{"formula": "B2 ScPt", "sg": "Pm-3m", "xc": "RPBE + Boltzmann transport with electron-phonon scattering", "remark": "the same calculation in r2SCAN missed its lab check; the lattice has imaginary phonons at 295 K in one or more functionals; the phonons aren't converged", "phonon-limited resistivity at 295 K [μΩ cm]": 18.7, "electron mean free path at 295 K, as ρλ over the phonon-limited resistivity [nm]": 4.14}
{"formula": "gas-phase dissociative ionization e⁻ + Sn(CH2tBu)Cl3 → SnCl3 + CH2tBu⁺ (rearranged) + 2 e⁻", "xc": "r²SCAN-D4//ωB97X-D3(BJ)", "remark": "not checked against measurements", "thermochemical threshold energy at 0 K [eV]": 9.04}
{"formula": "a-WO3 (4.1 OH/nm², model of W native oxide) vs. a-SiO2 (4.1 OH/nm²)", "case": "initial uptake of dichlorobis(cyclopentadienyl)hafnium with no inhibitor, precursor at 10 Pa", "xc": "transition-state theory on ωB97M-V//r²SCAN+rVV10 (no better than guessing on published processes)", "remark": "r2SCAN+rVV10 missed its lab check on sticking probabilities; first steps on ideal surfaces, not a film's selectivity; one patch of a glass that a learned potential made; the limits are for a further step that takes 1 s or no time; the reference surface relaxed to a lower form; the slab has a lower form; this approach missed its lab check on selectivity; uptake on SiO2 may be too low; uptake on oxidised W may be too low", "lower limit of log10 of the uptake rate on oxidised W over that on SiO2 (150 °C)": -2.6, "upper limit of log10 of the uptake rate on oxidised W over that on SiO2 (150 °C)": -0.4}
{"formula": "antipolar Pbca ZrO2 co-doped with 3.12% Y and 3.12% Sc on the cation sublattice and charge-compensated by 1.56% vacancies on the O sublattice", "case": "stress-free, one quasi-random Zr30YScO63 cell", "xc": "HSE06 on r²SCAN+rVV10 geometries", "remark": "not checked against measurements", "computed band gap (counting any defect levels) [eV]": 5.0}
{"formula": "H atom transfer from adsorbed CH2 to the Si-terminated NbSi2(10-12) surface, leaving CH*", "xc": "rev-vdW-DF2", "remark": "this method missed its lab check", "activation barrier from the adsorbed reactant [eV]": 0.54}
{"formula": "α-cristobalite SiO2(101) with 4.9 Si-H per nm²", "case": "etch step (*O)3SiH + HF(g) → (*O)3SiF + H2(g) (HF replacing H), 1.63 nm² cell", "xc": "r²SCAN+rVV10", "length of the new Si-F bond in the product [Å]": 1.58}
{"formula": "oxygen vacancy close to the interface between amorphous Al2O3 and (-201) β-Ga2O3", "case": "6.0 Å into the β-Ga2O3 from interface 2, at a site bonded to 4 Ga", "xc": "hybrid DFT (HSE06)", "remark": "one site in one model; this method missed its lab check", "effective correlation energy U (charge +1) [eV]": -1.26}
{"formula": "CH3C(O)OOH + GeF2(SiH3)2 → CH3COOH + GeF2(SiH3)(OSiH3) (in water)", "case": "undissociated molecules at 1 mol/L in pure water, no explicit solvent", "xc": "ωB97M-V/SMD//B3LYP-D4", "remark": "checked against only a few measurements", "Gibbs energy of reaction at 25 °C [kJ/mol]": -452.8, "electronic energy of reaction [kJ/mol]": -459.4}
{"formula": "Si4O5N2 on Si(001)", "case": "Si dangling bond (backed by three Si, a model of the Pb1 centre) with added O near the interface, 1.1 Å into the Si from interface 2", "xc": "HISS", "remark": "one site in one model; shallow levels aren't counted; a lower structure may be missing; the passivant also bonds to other atoms; a nearby site is lower; a lower state of another sort isn't counted; includes a wider rearrangement of the stack", "stable charge with the Fermi level at the VBM of Si [e]": 1, "stable charge with the Fermi level at the CBM of Si [e]": -1}
{"formula": "5-layer stack of BN in Ab Bc Ab Ca Ac stacking", "case": "sites lettered from the bottom, anions in capitals", "xc": "r²SCAN+rVV10", "remark": "not checked against measurements", "interlayer binding energy (per interface) [meV/Å²]": 21.49, "electrostatic potential step (vacuum above minus below) [mV]": -129.2, "out-of-plane 2D polarization (positive upward) [pC/m]": -1.144}
{"formula": "InP (F-43m) with 6.25% of the P atoms replaced by C (1.2×10²¹ cm⁻³)", "case": "periodic array of neutral dopants, at the undoped r2SCAN+rVV10 lattice, no spin-orbit coupling", "xc": "TASK on r²SCAN geometries", "remark": "the same calculation in HSE06 missed its lab check", "rise of the absorption edge [eV]": 0.226, "optical effective mass of the holes [m_e]": 0.537, "unscreened plasma energy [eV]": 1.77}
{"formula": "monoclinic hafnium oxide", "sg": "P21/c", "case": "Ru(Hf) defect, charge +2, spin 1, about C1 symmetry, nucleus: O with 1 Ru at 2.03 Å and 3 Hf at 2.22 to 2.35 Å, 2.03 Å from the atom with the most spin", "xc": "hybrid DFT (HSE06)", "isotropic ¹⁷O hyperfine coupling a [MHz]": -4.91, "axial ¹⁷O hyperfine coupling b (A∥ = a + 2b) [MHz]": 5.34, "quadrupole coupling eQVzz/h of ¹⁷O [MHz]": -6.19, "field-gradient asymmetry η": 0.33, "net spin on the atom (in its Voronoi cell) [electrons]": 0.077, "net s spin on the atom (in its PAW sphere) [electrons]": 0.001}
{"formula": "D022 Al3V", "sg": "I4/mmm", "case": "D022 structure", "xc": "DFT (r2SCAN)", "remark": "not checked against measurements", "product ρλ of resistivity and mean free path (constant mean free path, along a) [×10⁻¹⁶ Ω m²]": 113, "product ρλ of resistivity and mean free path (constant mean free path, along c) [×10⁻¹⁶ Ω m²]": 64.4, "product ρλ of resistivity and mean free path (constant mean free path, averaged over directions) [×10⁻¹⁶ Ω m²]": 90.2}
{"formula": "gaseous PO(OH)", "case": "name: hydroxooxophosphorus", "xc": "binary-encounter-Bethe (BEB) theory on Hartree-Fock orbitals with an ωB97M-V threshold", "remark": "not checked against measurements", "electron-impact ionization rate coefficient (Maxwellian electrons, kT = 2 eV) [m³/s]": 6.3e-17, "electron-impact ionization rate coefficient (Maxwellian electrons, kT = 3 eV) [m³/s]": 6.5e-16, "electron-impact ionization rate coefficient (Maxwellian electrons, kT = 5 eV) [m³/s]": 5.2e-15, "electron-impact ionization rate coefficient (Maxwellian electrons, kT = 10 eV) [m³/s]": 3.2e-14}
{"formula": "In atom inserted into amorphous Al2O3", "case": "mean over cells' lowest sites", "xc": "DFT (r2SCAN)", "remark": "not checked against measurements; a learned potential made the glass", "transition level above valence band (+3/+1) [eV]": 1.76, "transition level above valence band (+1/0) [eV]": 3.66}
{"formula": "gaseous isopropylamine (iPrNH2)", "case": "C atom (bonded to H, N and 2 C), isolated molecule", "xc": "PBEsol ΔSCF on r²SCAN+rVV10 geometries", "core-level C 1s binding energy (from the vacuum level, calibrated to one measured line) [eV]": 291.56, "core-level C 1s binding-energy shift (relative to C bonded to 4 H in gaseous CH4) [eV]": 0.72}